DFT results

single gas-phase pair of neutral K and Ir atoms, lowest state found, referenced to the free atoms
functional: scalar-relativistic ωB97M-V
remark: not checked against measurements
interaction energy at a separation of 0.7 Å: 642.2 eV
interaction energy at a separation of 0.8 Å: 379.8 eV
interaction energy at a separation of 0.9 Å: 228.2 eV

an isolated pair of neutral He and Ar atoms, lowest electronic state found, relative to the separate atoms
functional: scalar-relativistic Hartree-Fock
remark: the same calculation in r2SCAN missed its lab check on noble gases' repulsion below 80 eV
interaction energy at a separation of 1.2 Å: 11.49 eV
interaction energy at a separation of 1.3 Å: 8.348 eV
interaction energy at a separation of 1.4 Å: 5.994 eV
interaction energy at a separation of 1.5 Å: 4.265 eV
interaction energy at a separation of 1.6 Å: 3.012 eV
interaction energy at a separation of 1.8 Å: 1.477 eV

single gas-phase pair of neutral Mg and Al atoms, lowest state found, referenced to the free atoms
functional: scalar-relativistic LDA
remark: not checked against measurements
interaction energy at a separation of 0.1 Å: 11585.7 eV
interaction energy at a separation of 0.125 Å: 8133.5 eV
interaction energy at a separation of 0.15 Å: 6007.3 eV
interaction energy at a separation of 0.2 Å: 3569.3 eV
interaction energy at a separation of 0.25 Å: 2255.2 eV
interaction energy at a separation of 0.3 Å: 1493.3 eV

single gas-phase pair of neutral Rb and Xe atoms, lowest state found, referenced to the free atoms
functional: scalar-relativistic r2SCAN
remark: not checked against measurements
interaction energy at a separation of 0.7 Å: 1006.7 eV
interaction energy at a separation of 0.8 Å: 616.1 eV
interaction energy at a separation of 0.9 Å: 396.1 eV
interaction energy at a separation of 1 Å: 267.5 eV
interaction energy at a separation of 1.1 Å: 187.0 eV
interaction energy at a separation of 1.2 Å: 132.8 eV

single gas-phase pair of neutral K and Zr atoms, lowest state found, referenced to the free atoms
functional: scalar-relativistic MP2
remark: not checked against measurements
interaction energy at a separation of 2.6 Å: 0.334 eV
interaction energy at a separation of 2.8 Å: 0.041 eV

single gas-phase pair of neutral Rb and Os atoms, lowest state found, referenced to the free atoms
functional: scalar-relativistic MP2
remark: not checked against measurements; lacks spin-orbit coupling, which matters here; less sure, as one determinant describes the pair poorly
interaction energy at a separation of 2 Å: 2.201 eV

free pair of neutral zirconium atoms, lowest state found, referenced to the free atoms
functional: scalar-relativistic PBE0
remark: not checked against measurements; the basis may hold a barely bound electron too tightly
interaction energy at a separation of 0.35 Å: 6588.7 eV

single gas-phase pair of neutral Y and Cs atoms, lowest state found, referenced to the free atoms
functional: scalar-relativistic MP2
remark: not checked against measurements
interaction energy at a separation of 0.8 Å: 635.7 eV
interaction energy at a separation of 0.9 Å: 412.3 eV
interaction energy at a separation of 1 Å: 279.8 eV
interaction energy at a separation of 1.1 Å: 193.9 eV
interaction energy at a separation of 1.2 Å: 135.5 eV
interaction energy at a separation of 1.3 Å: 96.49 eV

single gas-phase pair of neutral Ga and Rb atoms, lowest state found, referenced to the free atoms
functional: scalar-relativistic MP2
remark: not checked against measurements
interaction energy at a separation of 1.5 Å: 20.32 eV
interaction energy at a separation of 1.6 Å: 14.41 eV
interaction energy at a separation of 1.8 Å: 7.458 eV
interaction energy at a separation of 2 Å: 3.886 eV
interaction energy at a separation of 2.2 Å: 1.926 eV
interaction energy at a separation of 2.4 Å: 0.838 eV

single gas-phase pair of neutral He and Kr atoms, lowest state found, referenced to the free atoms
functional: scalar-relativistic LDA
remark: the same calculation in r2SCAN missed its lab check on noble gases' repulsion below 80 eV
interaction energy at a separation of 0.3 Å: 627.3 eV
interaction energy at a separation of 0.35 Å: 449.3 eV
interaction energy at a separation of 0.4 Å: 333.8 eV
interaction energy at a separation of 0.45 Å: 252.5 eV
interaction energy at a separation of 0.5 Å: 192.8 eV
interaction energy at a separation of 0.6 Å: 115.1 eV

single gas-phase pair of neutral Zr and Re atoms, lowest state found, referenced to the free atoms
functional: scalar-relativistic ωB97M-V
remark: not checked against measurements
interaction energy at a separation of 0.35 Å: 10091.5 eV
interaction energy at a separation of 0.4 Å: 6930.0 eV
interaction energy at a separation of 0.45 Å: 4862.6 eV
interaction energy at a separation of 0.5 Å: 3431.0 eV
interaction energy at a separation of 0.6 Å: 1811.8 eV
interaction energy at a separation of 0.7 Å: 1035.1 eV

single gas-phase pair of neutral Li and Zn atoms, lowest state found, referenced to the free atoms
functional: scalar-relativistic r2SCAN
remark: not checked against measurements
interaction energy at a separation of 0.3 Å: 749.9 eV
interaction energy at a separation of 0.35 Å: 512.6 eV
interaction energy at a separation of 0.4 Å: 366.2 eV
interaction energy at a separation of 0.45 Å: 270.7 eV
interaction energy at a separation of 0.5 Å: 204.6 eV
interaction energy at a separation of 0.6 Å: 120.4 eV

single gas-phase pair of neutral Kr and Zr atoms, lowest state found, referenced to the free atoms
functional: scalar-relativistic LDA
remark: not checked against measurements
interaction energy at a separation of 2.2 Å: 1.319 eV
interaction energy at a separation of 2.4 Å: 0.346 eV
interaction energy at a separation of 2.6 Å: -0.026 eV
interaction energy at a separation of 2.8 Å: -0.151 eV
interaction energy at a separation of 3 Å: -0.162 eV

single gas-phase pair of neutral Ar and Pb atoms, lowest state found, referenced to the free atoms
functional: scalar-relativistic Hartree-Fock
remark: not checked against measurements; lacks spin-orbit coupling, which matters here
interaction energy at a separation of 1.6 Å: 21.29 eV
interaction energy at a separation of 1.8 Å: 10.63 eV
interaction energy at a separation of 2 Å: 5.375 eV
interaction energy at a separation of 2.2 Å: 2.745 eV
interaction energy at a separation of 2.4 Å: 1.408 eV
interaction energy at a separation of 2.6 Å: 0.722 eV

single gas-phase pair of neutral B and Os atoms, lowest state found, referenced to the free atoms
functional: scalar-relativistic r2SCAN
remark: not checked against measurements
interaction energy at a separation of 0.2 Å: 6055.2 eV
interaction energy at a separation of 0.25 Å: 3694.5 eV
interaction energy at a separation of 0.3 Å: 2415.0 eV
interaction energy at a separation of 0.35 Å: 1637.3 eV
interaction energy at a separation of 0.4 Å: 1136.9 eV
interaction energy at a separation of 0.45 Å: 808.6 eV

single gas-phase pair of neutral Ne and Rh atoms, lowest state found, referenced to the free atoms
functional: scalar-relativistic MP2
remark: not checked against measurements
interaction energy at a separation of 0.6 Å: 486.0 eV
interaction energy at a separation of 0.7 Å: 282.8 eV
interaction energy at a separation of 0.8 Å: 173.2 eV
interaction energy at a separation of 1 Å: 70.37 eV
interaction energy at a separation of 1.1 Å: 44.85 eV
interaction energy at a separation of 1.2 Å: 28.42 eV